Computed values

[r²SCAN+U] AgZnFeF6 (space group P-31c): bulk modulus divided by modulus of rigidity = 3.33, P-wave velocity VP = 4.06 km s⁻¹, speed of sound (transverse waves) = 1.88 km s⁻¹, vm = 2.12 km s⁻¹, T_Debye = 263 K, theoretical minimum κL = 0.76 W/m·K
[r2SCAN] InPd2Ba2 (space group Fdd2): 5d-projected local density of states at the Fermi level per eV per barium atom = 0.55, 4d-projected local density of states at the Fermi level per eV per palladium atom = 0.29, 5s-projected local density of states at the Fermi level per eV per indium atom = 0.042, 5p-projected local density of states at the Fermi level per eV per indium atom = 1.30
[r²SCAN+rVV10] Ba3AsP (space group P2_1/c): elastic stiffness C44 = 14.8 GPa, elastic stiffness C55 = 8.9 GPa, elastic stiffness C66 = 13.1 GPa, elastic stiffness C15 = 1.1 GPa, elastic stiffness C25 = -2.2 GPa, elastic stiffness C35 = 0.7 GPa
[r²SCAN+rVV10] AlAuSrBa (space group R3m): spectral width of the hyperbolic regime = 0.00 eV, avg. Im ε_inter for λ from 800 to 2500 nm = 33